DFT results

At the PBEsol level, the (010) surface of HfZrTi2O8 (Imm2) (10.1 Å film) (remark: doubtful: it includes the strain energy of another functional's geometry) shows a surface energy of 0.94 J/m^2.